| Crystal | Symmetry | System | Method | Remark | Result |
|---|---|---|---|---|---|
| ordered HgS0.25Se0.75 | Pmm2 | neutral Se antisite on the S site (SeS), simulation box of 32 atoms | r²SCAN | - | average displacement of first-nearest-neighbor atoms away from the defect site 0.089 angstrom; largest displacement of a host atom 0.095 angstrom |
| ordered In0.75Ga0.25P | Pmm2 | neutral Ga vacancy (VGa), simulation box of 32 atoms | r²SCAN | - | average displacement of first-nearest-neighbor atoms away from the defect site -0.021 angstrom; largest displacement of a host atom 0.095 angstrom |
| Ti3Nb2Al2C3 | R-3m | neutral Ti antisite on the Al site (TiAl), simulation box of 40 atoms | r²SCAN | - | average displacement of first-nearest-neighbor atoms away from the defect site 0.012 angstrom; largest displacement of a host atom 0.039 angstrom |
| ScPdSn | P-62c | neutral Pd vacancy (VPd) (10-fold site), simulation box of 36 atoms | r²SCAN | - | average displacement of first-nearest-neighbor atoms away from the defect site -0.003 angstrom; largest displacement of a host atom 0.212 angstrom |
| Sr2CaIn2As4 | P-1 | neutral In antisite on the As site (InAs) (next to 1 Ca, 3 In and 3 Sr), simulation box of 36 atoms | r²SCAN | - | average displacement of first-nearest-neighbor atoms away from the defect site 0.025 angstrom; largest displacement of a host atom 0.574 angstrom |
| AgGeAsO5 | C2/c | neutral Ge vacancy, 32-atom cell | r²SCAN | - | average displacement of first-nearest-neighbor atoms away from the defect site 0.160 angstrom; largest displacement of a host atom 0.661 angstrom |
| MgMoF5 | C2/c | neutral F vacancy (VF) (site 3 of 3), simulation box of 28 atoms | r²SCAN | not the ground state | average displacement of first-nearest-neighbor atoms away from the defect site -0.042 angstrom; largest displacement of a host atom 0.274 angstrom |
| Sr2In | P31m | neutral In vacancy (VIn) (9-fold site), simulation box of 27 atoms | r²SCAN | - | average displacement of first-nearest-neighbor atoms away from the defect site 0.161 angstrom; largest displacement of a host atom 0.428 angstrom |
| IrAgCu2Al4 | P3m1 | neutral Ag vacancy (VAg), simulation box of 32 atoms | r²SCAN | - | average displacement of first-nearest-neighbor atoms away from the defect site -0.296 angstrom; largest displacement of a host atom 1.208 angstrom |
| Y2H2BrI3 | P3m1 | neutral I vacancy (VI) (site 1 of 3), simulation box of 32 atoms | r2SCAN+D3(BJ) | - | average displacement of first-nearest-neighbor atoms away from the defect site -0.049 angstrom; largest displacement of a host atom 0.101 angstrom |
| Pb6S2Se3Te | P-3m1 | neutral Te antisite on the S site (TeS), simulation box of 48 atoms | HSE06 | - | average displacement of first-nearest-neighbor atoms away from the defect site 0.142 angstrom; largest displacement of a host atom 0.176 angstrom |
| Sc3Cu4Si2 | P-62m | neutral Si vacancy (VSi), simulation box of 27 atoms | r²SCAN | - | average displacement of first-nearest-neighbor atoms away from the defect site 0.022 angstrom; largest displacement of a host atom 0.149 angstrom |
| NiCuAl | I4mm | neutral Cu vacancy (VCu), simulation box of 27 atoms | r²SCAN | - | average displacement of first-nearest-neighbor atoms away from the defect site -0.013 angstrom; largest displacement of a host atom 0.501 angstrom |
| Ti3Mo2Ni | P4/mmm | neutral Ni vacancy (VNi), simulation box of 24 atoms | r²SCAN | doubtful: the result may have an error that comes from the set-up or the analysis | average displacement of first-nearest-neighbor atoms away from the defect site -0.007 angstrom |
| Ag2SnSbTe4 | P2/m | neutral Ag vacancy (site 1 of 2), 32-atom cell | r²SCAN | - | average displacement of first-nearest-neighbor atoms away from the defect site 0.030 angstrom; largest displacement of a host atom 0.107 angstrom |
| ZrTi2VN4 | F222 | neutral Ti antisite on the vanadium site (Ti_V), simulation box of 32 atoms | GGA-PBEsol | - | average displacement of first-nearest-neighbor atoms away from the defect site -0.006 angstrom; largest displacement of a host atom 0.102 angstrom |
| Ni5GaBi | P4/mmm | neutral Bi antisite on the Ni site (BiNi) (12-fold site), simulation box of 28 atoms | r²SCAN | - | average displacement of first-nearest-neighbor atoms away from the defect site 0.114 angstrom; largest displacement of a host atom 0.193 angstrom |
| CaAg2TeSe4 | Imma | neutral Te antisite on the Ca site (TeCa), simulation box of 32 atoms | r²SCAN | - | average displacement of first-nearest-neighbor atoms away from the defect site -0.074 angstrom; largest displacement of a host atom 0.177 angstrom |
| Au5Ag6Ga | C2/m | neutral Au vacancy (VAu) (next to 6 Ag and 6 Au), simulation box of 36 atoms | r²SCAN | - | average displacement of first-nearest-neighbor atoms away from the defect site -0.053 angstrom; largest displacement of a host atom 0.070 angstrom |
| TiCo4Pt | F-43m | neutral Pt vacancy (VPt), simulation box of 24 atoms | r²SCAN | doubtful | average displacement of first-nearest-neighbor atoms away from the defect site 0.002 angstrom; largest displacement of a host atom 0.004 angstrom |
| YPdAuAg | I-4m2 | neutral Y vacancy (VY), simulation box of 32 atoms | r²SCAN | - | average displacement of first-nearest-neighbor atoms away from the defect site -0.082 angstrom; largest displacement of a host atom 0.149 angstrom |
| Ca3Zn8In3 | C2/m | neutral In vacancy (VIn) (12-fold site), simulation box of 28 atoms | r²SCAN | - | average displacement of first-nearest-neighbor atoms away from the defect site -0.040 angstrom; largest displacement of a host atom 0.181 angstrom |
| MgIr2Sn2 | Pmmn | neutral Mg vacancy (VMg), simulation box of 30 atoms | r²SCAN | - | average displacement of first-nearest-neighbor atoms away from the defect site -0.021 angstrom; largest displacement of a host atom 0.104 angstrom |
| CsK2YbP2O8 | P-3m1 | neutral K vacancy (VK), simulation box of 28 atoms | GGA-PBEsol | - | average displacement of first-nearest-neighbor atoms away from the defect site 0.020 angstrom; largest displacement of a host atom 0.100 angstrom |